{"formula": "cobalt titanium sulfide (CoTiS2)", "sg": "Pnma", "xc": "DFT (r2SCAN)", "net magnetization [Bohr magnetons per atom]": 0.00}
{"formula": "lithium silver ruthenium chloride (Li2AgRuCl8)", "sg": "P2/m", "xc": "DFT (r2SCAN)", "net magnetization [Bohr magnetons per atom]": 0.00}